First-principles data

At the DFT (PBE) level, rutile WO2 (P42/mnm) (remark: doubtful) shows an electronic DOS in a window of about ±0.4 eV centered on the Fermi energy of 0.308 states/eV per atom.
At the SevenNet-0+D3(BJ) (machine-learned potential) level, an isolated sheet of W₂MoS₅Se (Cm) (1 ML) shows a cleavage energy of 0.53 J/m².